Within PBEsol, LiPd₂Cu (R3̄m) is found to have a calculated band gap of 0.00 eV.
Within HSE06, KICl2 (R-3m) is found to have a calculated band gap of 3.20 eV.
InPbPSe (P3m1) was studied in HSE06, where its calculated band gap equals 0.71 eV.
LiBa₂Cd₂As₃ (P6₃/mmc) was studied in HSE06, where its calculated band gap equals 1.04 eV.
Li4SeBr2 (R3m) was studied in r2SCAN+D4, where its calculated band gap equals 3.75 eV.
Within PBEsol, CeNi₂Zn (Fm3̄m) is found to have a calculated band gap of 0.00 eV.
CdHSI (Pmn21) was studied in DD-r2SCANH with spin-orbit coupling, where its calculated band gap equals 2.75 eV.
Within LDA, LiThCuP₂ (Pnma) is found to have a calculated band gap of 0.00 eV.
GeSb2Se3S (R3m) was studied in HSE06, where its calculated band gap equals 0.68 eV.
Within r2SCAN+rVV10, AgAuWSe₄ (I222) is found to have a calculated band gap of 0.95 eV.
RaB2S4 (I422) was studied in HSE06, where its calculated band gap equals 3.56 eV.
Within r²SCAN, silver antimony selenide (C2/c) is found to have a calculated band gap of 1.23 eV. In the lab, AgSbSe2 (rocksalt (B1), Fm-3m) shows a band gap of 0.6 eV.
Ba₄N₂HI (R3̄m) was studied in HSE06, where its calculated band gap equals 1.96 eV.
Within HSE06, RbAc₂CuSe₄ (Cmcm) is found to have a calculated band gap of 2.10 eV.
NbBr2Cl3 (C2/m) was studied in HSE06, where its calculated band gap equals 2.68 eV.
tungstenite (tungsten disulfide) (P6₃/mmc) was studied in HSE06, where its calculated band gap equals 1.57 eV. As measured, WS2 (P63/mmc) has a band gap of 1.35 eV (indirect).